Calculated properties

formula & system & method & remark & electric quadrupole interaction constant C_Q(⁶⁷Zn) [MHz] & asymmetry ηQ of the quadrupole coupling tensor \\
\hline
a-InGaZnO₄ (cooling rate 3 K/ps) & Zn atom (bonded to 5 O; 3.82 Å from the defect) at an O vacancy (charge +2; the missing O was bonded to 2 In, 1 Ga and 1 Zn; nearest metals In at 2.4 Å, In at 2.5 Å, Zn at 2.5 Å, Ga at 2.9 Å and Ga at 3.4 Å) & DFT (r2SCAN) & such values missed their lab check; a learned potential made the glass & 22.8 & 0.66 \\